Simulation summary

amorphous InGaZnO$_4$ generated with a cooling rate of 3 K/ps, In atom (bonded to 5 O; to 6 O without the defect; 2.70 Å from the defect) at an O vacancy (charge +2; the missing O was bonded to 3 In; nearest metals In at 2.3 Å, In at 2.6 Å, In at 2.7 Å, Ga at 2.8 Å and Ga at 3.1 Å) by DFT (r2SCAN) (remark: such values missed their lab check, which had only other elements; a learned potential made the glass) → quadrupole coupling constant C_Q of ¹¹⁵In -167 MHz, quadrupole asymmetry parameter η 0.77
In-Ga-Zn oxide (amorphous, 3:1:2 metal atomic ratio), In atom (bonded to 5 O and 1 H; to 5 O without the defect; 2.29 Å from the defect) at an O vacancy holding one H (charge +1; as H on metal; the missing O was bonded to 4 In; nearest metals In at 2.0 Å, In at 2.3 Å, In at 2.4 Å, In at 2.4 Å and In at 3.4 Å) by LAK on r²SCAN geometries (remark: such values missed their lab check, which had only other elements; a learned potential made the glass; the structure isn't a minimum in HSE06; includes a lasting rearrangement of the glass) → quadrupole coupling constant C_Q of ¹¹⁵In -168 MHz
amorphous In-Ga-Zn oxide (In:Ga:Zn = 2:1:1), In atom (bonded to 6 O at 2.08 to 2.36 Å), defect-free, quenched sample 1 by r²SCAN with semicore states (remark: such values missed their lab check, which had only other elements; a learned potential made the glass) → quadrupole coupling constant C_Q of ¹¹⁵In 298 MHz
amorphous In$_2$O$_3$ (a-In$_2$O$_3$), In atom (bonded to 5 O at 2.09 to 2.26 Å), melt-quench model no. 4, without defects by HSE06 on r²SCAN geometries (remark: such values missed their lab check, which had only other elements; a learned potential made the glass) → quadrupole coupling constant C_Q of ¹¹⁵In 159 MHz